Simulation summary

| compound | system | method | average distance between the defect O atom and 2 neighboring O atoms [Å] |
|---|---|---|---|
| baddeleyite (ZrO2) | interstitial O, C1 geometry, q = +2 | PBEsol at r2SCAN's lattice | 1.480 |